OH elimination from gaseous AlF(OH)2⁺ yielding AlF(OH)⁺ by ωB97M-V//ωB97X-D3(BJ) (remark: not checked against measurements) → D(0 K) 1.95 eV
reduced-density amorphous InGaZnO4 (ρ = 5.53 g cm⁻³), O atom (bonded to 2 In and 1 Ga; 3.12 Å from the defect) at an O vacancy (charge +2; the missing O was bonded to 1 In, 1 Ga and 1 Zn; nearest metals Ga at 2.0 Å, Zn at 2.1 Å, In at 2.3 Å, Ga at 2.6 Å and Ga at 3.3 Å) by HSE06 on r2SCAN geometries (remark: such values missed their lab check; a learned potential made the glass; includes a lasting rearrangement of the glass) → ¹⁷O quadrupole coupling C_Q (eQV_zz/h) 5.65 MHz
phosphorus-containing Σ = 3 (111)[1-10] symmetrical tilt (coherent twin) boundary in face-centred cubic Rh, substitutional solute on the Rh site, 5.33 atoms nm⁻² by r2SCAN meta-GGA → minimum P-Rh internuclear distance 2.49 Å, net Bader charge of the P solute atom -0.10 e, Δδn (normal expansion, relative to clean GB) -0.08 Å
Ruddlesden-Popper Ca2HfO4, stress-free by r2SCAN+rVV10 (remark: not checked against measurements) → energy relative to 1 perovskite CaHfO3 + 1 rock-salt CaO 310.8 meV per formula unit
m-hafnia, Fe interstitial defect (Fe_i), charge -1, spin 1/2, about C1 symmetry, nucleus: Hf with 7 O at 2.04 to 2.25 Å, 4.43 Å from the atom with the most spin by DD-PBE0 on HSE06 geometries → Voronoi atomic spin population ρ 0.005 electrons
one Ru atom on free-standing graphene with a single C vacancy, at 6% biaxial tension by r2SCAN+rVV10 (remark: not checked against measurements; assumes that the spin changes freely; leaving the opening costs more) → permeation barrier across the sheet, referenced to the landing site 1.40 eV
otherwise H-covered 4H-SiC(0001) with bilayer steps, reaction NH2* → NH* + H* (decomposition of an adsorbed fragment; the group's H moves to a surface C atom that is two bonds from its site) at two neighbouring atoms of a step's edge (C-NH2 and bare C), 2.62 nm² cell by HSE06-D3(BJ)//r2SCAN+rVV10 with a ωB97M-V cluster correction (remark: r2SCAN+rVV10 missed its lab check on barriers; the reference surface relaxed to a lower form) → energy barrier 1.48 eV, Ea,rev 1.83 eV
amorphous SiO2 between Mo(110) electrodes with 1.8 more O per nm², mean line of the regular Mo atoms inside the electrode in a stack by LAK ΔSCF on r2SCAN geometries (remark: one small model of the interface; the stack has a lower, rebuilt form) → EB(Mo 3d5/2) relative to EF, calibrated to one measured peak 228.12 eV
dissociative electron attachment to gas-phase NiOI yielding NiO⁻ + I by CCSD(T)//ωB97X-D3(BJ) (remark: not checked against measurements; a ground state's spin is unsure) → thermodynamic threshold (T = 0 K) 0.65 eV
the aqueous cleavage of the Sc-O bond of Sc(OH)2(H2O)-OSc(OH)2(H2O) (a cluster model of Sc2O3) by HF, 3 further explicit waters, etchant at 1 mol/L, a path on which the metal first binds the new group by PBE0-D3(BJ)/SMD//B3LYP-D4 (remark: this method missed its lab check; the metal has fewer neighbors than in many solids, so may react far more easily than its film; the metal may hold too few waters; ωB97M-V's barriers on metals are below measured ones; forms with a further bridge, which can be much lower, were left out) → activation free energy at 25 °C (largest rise from the reactants or any earlier minimum) 48.3 kJ/mol, log10 of the pseudo-first-order Eyring rate constant per bond in s⁻¹ at 25 °C and 1 mol/L etchant 4.3
β-Si3N4(0001) with 6.0 OH and 6.0 NH per nm², carrying the product of O-H* + MoOF4 → O-MoOF3* + HF, reaction MoOF3* + H2 → MoHOF2* + HF, supercell area 1.50 nm², p_gas = 10 Pa by transition-state theory on HSE06-D3(BJ)//r2SCAN+rVV10 (remark: not checked against measurements; the precursor's own reaction is doubtful; the slab has a lower form) → log10 of the net turnover frequency in s⁻¹ at 150 °C, neglecting competing reactions -15.9, log10 of the net turnover frequency in s⁻¹ at 250 °C, neglecting competing reactions -12.4, log10 of the net turnover frequency in s⁻¹ at 350 °C, neglecting competing reactions -10.0, log10 of the net turnover frequency in s⁻¹ at 450 °C, neglecting competing reactions -8.3
an adlayer of NO on Ru(0001), 1.02 nm² cell by rev-vdW-DF2 → eΦ at an adsorbate coverage of 1.0 per nm² 5.58 eV, q_Bader per adsorbate (average, 1.0 nm⁻²) -0.66 e, eΦ at an adsorbate coverage of 3.9 per nm² 6.16 eV, q_Bader per adsorbate (average, 3.9 nm⁻²) -0.58 e, eΦ at an adsorbate coverage of 7.9 per nm² 6.49 eV, q_Bader per adsorbate (average, 7.9 nm⁻²) -0.50 e